ωB97X-D3(BJ) predicts that the gas-phase reaction Hf(CH3O)3Cp + Si(OH)2(OSiH3)2 → Hf(OSi(OH)(OSiH3)2)(CH3O)3 + CpH (second reactant: a molecular model of a geminal silanol; surface modeled: silica) has an activation entropy at 298 K and 1 bar relative to the separated reactants on the singlet surface of -242.4 J/(mol K) and a zero-point energy correction to the activation enthalpy from separated reactants (singlet pathway) of -5.8 kJ mol⁻¹.

ωB97X-D3(BJ) predicts that the reaction CoCl₂(g) + SiH₄(g) → Co(SiH₃)Cl(g) + HCl(g) has an activation entropy at 298 K and 1 bar (from separated reactants, quartet path) of -106.0 J/(mol K) and a zero-point contribution to the activation enthalpy (from separated reactants, quartet path) of -5.8 kJ/mol.

ωB97X-D3(BJ) gives the gas-phase reaction WF6 + Si(NH2)4 → W(NHSi(NH2)3)F5 + HF (second reactant: a molecular model of an amino group; surface modeled: silicon nitride) (remark: another of the model's groups binds in the highest saddle, which may lie too low) an activation entropy at 298 K and 1 bar relative to the separated reactants on the singlet surface of -184.7 J/(mol K) and a zero-point energy correction to the activation enthalpy from separated reactants (singlet pathway) of 2.3 kJ mol⁻¹.

ωB97X-D3(BJ) predicts that the gas-phase ligand exchange Ru(CH3)Cp(CO)2 + Si2H6 → RuHCp(CO)2 + CH3SiH2SiH3 has an activation entropy at 298 K and 1 bar relative to the separated reactants on the singlet surface of -175.8 J/(mol K) and a zero-point energy correction to the activation enthalpy from separated reactants (singlet pathway) of 5.2 kJ mol⁻¹.

ωB97X-D3(BJ) gives the gas-phase reaction H2O + cyclo[OSiH2OSiH2OSiH2OSiH2] → HOSiH2OSiH2OSiH2OSiH2OH (second reactant: a molecular model of a siloxane ring of four Si; surface modeled: silica) an activation entropy at 298 K and 1 bar relative to the separated reactants on the singlet surface of -151.7 J/(mol K) and a zero-point energy correction to the activation enthalpy from separated reactants (singlet pathway) of 2.6 kJ mol⁻¹.

ωB97X-D3(BJ) gives the ligand redistribution SiH(CH₃)₃(g) + Al(CH₃)₃(g) → Si(CH₃)₄(g) + AlH(CH₃)₂(g) an activation entropy at 298 K and 1 bar relative to the separated reactants on the singlet surface of -184.7 J/(mol K) and a zero-point energy correction to the activation enthalpy from separated reactants (singlet pathway) of 11.1 kJ mol⁻¹.